DFT results

PBE run on monoclinic Sn3SiGe2O12 in P2, #3 finished: mixing enthalpy with respect to P2 SnSiO4 and P2 SnGeO4 = 5.812 meV atom⁻¹
PBEsol run on face-centered cubic elemental ruthenium(111), 15.4 Å slab finished: mean density of states in a window of roughly ±0.2 eV centred on EF = 1.272 states/eV per atom
PBE run on monoclinic niobium diarsenide (NbAs2) in C2/m, #12, (110) face, 12.4 Å slab finished: electron work function = 4.97 eV
PBE+D3(BJ) run on rhombohedral ordered InTe0.5Se0.5 in R3m, #160 finished: V/N = 32.1 Å3/atom
LDA run on Mg2ZnCl6, S substituting for Cl (next to 1 Mg and 2 Zn) in a sheet, 1 in 18 finished: total spin magnetic moment of the cell = 1 Bohr magnetons, maximum atom-resolved spin moment = 0.692 Bohr magnetons
PBE run on Zr4N4Cl3I, two-dimensional structure finished: hole effective mass mh* harmonically averaged over directions = 0.486 m_0
SevenNet-l3i5 (machine-learned potential) run on cubic Fe3InC in Pm-3m, #221 finished: longitudinal wave velocity of the polycrystalline aggregate = 6.221 km s⁻¹, polycrystalline transverse sound velocity = 2.500 km s⁻¹, Debye temperature from elastic constants = 373.1 K
EAM (force field) run on Ta3Ti in Fm-3m finished: ΔE_mix vs. Im-3m Ta and Im-3m Ti = 107.9 meV atom⁻¹
PBE run on orthorhombic Co3Cu2 in Immm, #71 finished: mean density of states in a window of roughly ±0.2 eV centred on EF = 1.058 states/eV per atom, spin polarisation near the Fermi level = -69.30 %, maximum atom-resolved spin moment = 1.636 Bohr magnetons
PBEsol run on AgReO4 in I41/a, (001) surface, 8.5 Å film finished: electron affinity χ = 5.18 eV
PBE run on TiCoGe2Si2 in R3m finished: mean density of states in a window of roughly ±0.4 eV centred on EF = 0.398 states/eV per atom
PBEsol run on orthorhombic chromium monoboride (CrB) in Cmcm, #63, W_Cr, substituted fraction x = 1/12 finished: mean density of states in a window of roughly ±0.4 eV centred on EF = 0.673 states/eV per atom